Calculations on Ba3Hf2O7 in the Ruddlesden-Popper structure (stress-free, space group I4/mmm, the ideal Ruddlesden-Popper cell's axes a ≤ b) with LDA (remark: the same calculation in r2SCAN+rVV10 missed its lab check) yield a soft-mode frequency along the a axis of 104 cm⁻¹, a polar soft-mode frequency ω_SM along b of 104 cm⁻¹, a c-axis soft-mode frequency of 127 cm⁻¹, a soft-mode fraction of the ionic dielectric constant along a of 0.26, a soft-mode dielectric strength normalised to the sum over all polar phonons (E ∥ b) of 0.26 and a soft-mode fraction of the ionic dielectric tensor component ε_ion,cc of 0.23.